Simulation summary

| crystal | case | theory | unpaired electrons (charge +1) | unpaired electrons (charge 0) | unpaired electrons (charge -1) | local moment on the C atom (charge 0, in its PAW sphere) [μB] |
|---|---|---|---|---|---|---|
| alpha-silicon nitride | carbon atom occupying a nitrogen lattice site (CN), Wyckoff 2a site, 3-fold coordinated by Si, mean neighbour distance 1.73 Å | r2SCAN meta-GGA | 0.0 | 1 | 0.0 | 0.39 |